Calculated properties

Within PBE+D3(BJ), AlIn₃Sb₂Bi₂ (Fmm2) (remark: doubtful: the cell and its end members may not have kept one structure) is found to have an energy of mixing from In2SbBi and Al2SbBi in the P4mm structure of 15.01 meV/atom.